Computed values

Compound	Symmetry	Method	States at the Fermi level [per eV per atom]
MgYLa$_{2}$N	P4/mmm	r2SCAN+rVV10	0.83
In$_{2}$Pt$_{2}$Pd	C2/c	r2SCAN	0.33
VHf$_{2}$Ge$_{2}$	P4/mbm	r2SCAN	0.48
Ga$_{2}$Pt$_{4}$ScY	P$\bar{6}$m2	r2SCAN	0.50
Ba6Ge2Br3Cl	C2/m	r2SCAN+rVV10	0.15
Sn$_{3}$PtSr	I4mm	r2SCAN	0.33
Sc3ZrIr4	R-3m	r2SCAN	0.44
CuAu4Ge	C2/m	r2SCAN	0.29
ZrTeS	P3m1	r2SCAN+rVV10	0.044
Pd$_{3}$SrP	Cm	r2SCAN	0.28
Fe$_{2}$MnSc$_{2}$	Pmmn	r2SCAN	0.72
AuAg$_{3}$La$_{4}$	P4/mmm	r2SCAN	0.77
Zn$_{2}$IrSr$_{2}$	C2/m	r2SCAN	0.46
GaAu$_{6}$Sr	R$\bar{3}$m	r2SCAN	0.21
IrCa$_{3}$Sr	C2/m	r2SCAN	0.53
Mn$_{4}$La$_{3}$CaO$_{12}$	Pm	r2SCAN+U	0.088
LaFe2In	Pmma	r2SCAN	0.78
AlCr$_{5}$	Cmmm	r2SCAN	0.015
Au$_{3}$PdLa$_{3}$	Imm2	r2SCAN	0.73
Mg$_{2}$Sc$_{2}$Y$_{3}$	Cmmm	r2SCAN	0.70
InPdIrY	F$\bar{4}$3m	r2SCAN	0.46
La6IrAg2	P21/c	r2SCAN	1.05
AlZnIrLa	R3m	r2SCAN	0.48
VNi$_{2}$Se$_{4}$	C2/m	r2SCAN	0.35
La12Co6Au	Im-3	r2SCAN	0.89
PdSrGe$_{2}$	R$\bar{3}$m	r2SCAN	0.27
Au$_{3}$Ca$_{8}$As$_{2}$	Cmmm	r2SCAN	0.48
IrSc$_{3}$	Immm	r2SCAN	0.84
OsHfSi	Ima2	r2SCAN	0.26
ZrCaSb	P4/nmm	r2SCAN+rVV10	0.27
Ga$_{2}$Pt$_{9}$Nb	P4/mmm	r2SCAN	0.41
Ti$_{3}$Te	Pm$\bar{3}$m	r2SCAN	0.87